Simulation summary

At the r²SCAN+rVV10 level, AlB2N2As in Cm shows an electron band mass of 0.48 m_0. According to PBE, a 2D sheet of SnSeTe (in the MoSeTe lattice) (remark: without LO-TO splitting) has a maximum zone-center phonon frequency (no LO-TO splitting) of 179 cm-1. At the PBE level, PbMg₃Se₂Te₂ in Pm, no. 6 shows an electron band mass of 0.66 m_0. According to r2SCAN, a 2D sheet of MgAl₂Se₄ has an EA of 3.2 eV.